Simulation summary

orthorhombic Co₄Ni₃(1 0 0) (space group Immm), 4.9 Å film by r2SCAN+rVV10 => vacuum work function 4.6 eV
hexagonal V₄AgGaC₂(112̄0) (space group P6̄m2), 7.2 Å film by WC => vacuum work function 3.5 eV
Sr2Ni2Sn2N (space group C2/m), (010) surface, 6.2 Å film by r2SCAN+rVV10 => vacuum work function 3.6 eV
Ta3W2C5 (space group Immm), (010) surface, 8.8 Å film by DFT (r2SCAN) => vacuum work function 3.9 eV
tetragonal Ni₃Sb(1 0 0) (space group I4/mmm), 5.5 Å film by hybrid DFT (HSE06) => vacuum work function 4.6 eV
tetragonal ZrAu₂Al₂(1 0 0) (space group P4/nmm), 6.1 Å film by hybrid DFT (HSE06) => vacuum work function 4.4 eV
tetragonal TiRu₅Si₄(1 1 0) (space group P4/mmm), 4.2 Å film by DFT (r2SCAN) => vacuum work function 4.6 eV
hexagonal TiNi₂(101̄0) (space group P6₃/mmc), 4.1 Å film by HSE03 => vacuum work function 4.0 eV
RhCo4Al5 (space group P4/mmm), (101) surface, 11.2 Å film by DFT (PBEsol) => vacuum work function 4.2 eV
Nb4Ru5Zn (space group P4/mmm), (101) surface, 12.3 Å film by DFT (LDA) => vacuum work function 3.7 eV
Pt3Au (space group Pmmm), (110) surface, 11.4 Å film by WC => vacuum work function 5.7 eV
D022 VPd3 (space group I4/mmm), (100) surface, 3.8 Å film by DFT (PBEsol) (remark: not the ground state) => vacuum work function 5.0 eV
tetragonal Ta₃WRu₂(1 0 1) (space group P4/mmm), 12.0 Å film by DFT (PBEsol) => vacuum work function 4.4 eV
Rh5Cu (space group P4/mmm), (110) surface, 5.7 Å film by DFT (LDA) => vacuum work function 5.3 eV
WCr, slab cut parallel to the (001) plane, about 13 Å thick ({110} on the underlying cubic axes) by DFT (PBEsol) => vacuum work function 4.9 eV
cubic TiFe₂Rh(1 1 0) (space group F4̄3m), 8.3 Å film by DFT (PBEsol) (remark: doubtful) => vacuum work function 4.6 eV